vdW-DF-C09 run on CuAl in P6̄m2, neutral B at an interstitial site, 36-atom cell, Cu-rich (remark: doubtful: it includes the strain energy of another functional's geometry) finished: defect formation energy = 1.53 eV
PBEsol run on PtRu in P4/mmm finished: N(E) within ~0.4 eV of E_F = 1.311 states/eV per atom, ħω_p (directional average) = 8.871 eV, free-carrier plasma energy in the ab plane = 8.627 eV, intraband plasma energy for polarisation parallel to the c axis = 9.338 eV, orientationally averaged ρλ figure of merit = 3.765 10⁻¹⁶ Ω m², product of resistivity and electron mean free path in the ab plane = 3.966 10⁻¹⁶ Ω m²